Simulation summary

H/Ge(100)-(2×1) with H-Ge-Ge-H dimers, etch step (*Ge)2(*GeH)GeH + MeOH(g) → (*Ge)2(*GeH)Ge(OCH3) + H2(g) (MeOH replacing H), periodic slab with a lateral area of 1.28 nm² by HSE06-D3(BJ)//r2SCAN+rVV10 with a CCSD(T) cluster correction (remark: not checked against measurements) → adsorption energy ΔE_ads of the unreacted species (more negative = more strongly bound) -0.29 eV, reaction energy from separated reactants to separated products -0.14 eV, reaction energy from separated reactants to adsorbed products -0.21 eV, desorption energy E_des of the volatile product 0.08 eV
α-quartz SiO2(0001) with 9.7 geminal OH groups per nm², etch step (*O)2SiF2 + HF(g) → (*O)SiF3 + *OH (HF breaking the Si-O back bond), lateral cell area of 1.44 nm² by rev-vdW-DF2//r2SCAN+rVV10 (remark: not checked against measurements) → adsorption energy E_ads prior to reaction, with negative values for exothermic adsorption -0.62 eV, energy of the product relative to the separated reactants -0.04 eV, ΔE (separated reactants → product, best site) -0.29 eV
β-Si3N4(0001) with F and NH coverages of 6.0 and 6.0 nm⁻², etch step (*N)2(*NH)SiF + HCl(g) → (*N)2SiClF···*NH2 (HCl adding across the Si-N back bond (to *NH)), periodic slab with a lateral area of 1.50 nm² by HSE06-D3(BJ)//r2SCAN+rVV10 with a ωB97M-V cluster correction (remark: not checked against measurements) → adsorption energy ΔE_ads of the unreacted species (more negative = more strongly bound) -0.26 eV, energy change on forming the product from the separated reactants 0.86 eV
Cl-terminated Si(110), reaction SiH3(g) + Cl* → SiH3Cl(g) (abstraction by a radical) at a surface Si atom, 1.25 nm² slab cell by HSE06-D3(BJ)//r2SCAN+rVV10 with a ωB97M-V cluster correction (remark: not checked against measurements; includes the strain of a crowded layer) → E_ads of the unreacted molecule (negative = bound) -0.16 eV, reaction energy from separated reactants to separated products -1.06 eV, reaction energy from separated reactants to adsorbed products, before desorption -1.38 eV, energy of desorption of the gaseous product 0.33 eV
amorphous HfO2 surface bearing 6.7 OH per square nanometre, etch step *Hf + *OH + HBr(g) → *Hf-Br + H2O(g) (HBr turning OH into H2O), lateral cell area of 1.19 nm² by HSE06-D3(BJ)//r2SCAN+rVV10 (remark: not checked against measurements; one patch of a glass that a learned potential made) → adsorption energy E_ads prior to reaction, with negative values for exothermic adsorption -0.58 eV, reaction energy from the separated reactants to the separated products -0.80 eV, reaction energy ΔE = E(separated products) − E(separated reactants), best site found -0.89 eV, reaction energy from the separated reactants to the adsorbed products, before desorption -1.35 eV, ΔE_des of the gaseous product 0.55 eV
bare Si(001)-2×1 surface, reaction SiHCl3(g) → SiCl3* + H* (dissociative adsorption) at the two atoms of one dimer (bare Ge and bare Ge), 2.36 nm² slab cell by rev-vdW-DF2//r2SCAN+rVV10 (remark: not checked against measurements) → E_ads of the unreacted molecule (negative = bound) -0.45 eV, E(product) − E(separated reactants) -1.57 eV
H-terminated Si(001)-(2×1) apart from the reaction site, with one C atom in the nearest equivalent top-layer site not bonded to the reaction site, reaction Si2H6(g) → SiH3* + SiH3* (dissociative adsorption) at the two atoms of one dimer (bare Si and bare Si), 2.36 nm² slab cell by HSE06-D3(BJ)//r2SCAN+rVV10 (remark: not checked against measurements) → E_ads of the unreacted molecule (negative = bound) -0.61 eV, E(product) − E(separated reactants) -2.82 eV
clean (10-10) surface of GaN, reaction NH3(g) → NH2* + H* (dissociative adsorption; NH2 goes to the Al atom and H to the N atom) at two bonded surface atoms (bare Al and bare N), 1.32 nm² slab cell by r2SCAN+rVV10 (remark: not checked against measurements) → E_ads of the unreacted molecule (negative = bound) -2.02 eV